DFT results

DFT (PBEsol) gives Zr5C4 (space group R-3m, no. 166) an elastic constant C33 of 302.1 GPa, an elastic constant C44 of 9.00 GPa and a Hill-averaged Poisson ratio of 0.394. rMS-RPBEl gives Al2PtBa(0 0 1) surface (space group Cmcm, no. 63) (3.7 Å slab) a density of states N(E) averaged over approximately E_F ± 0.2 eV of 0.651 states/eV per atom.